Simulation summary

## Ge/Sn-codoped ZrO2 in the antipolar Pbca phase, 3.12 cation% Ge and 3.12 cation% Sn, zero stress, one Zr30GeSnO64 special quasirandom structure (SQS)
DFT (LDA) results
remark: not checked against measurements
ΔE relative to the polar Pca2_1 phase: -1.5 meV per formula unit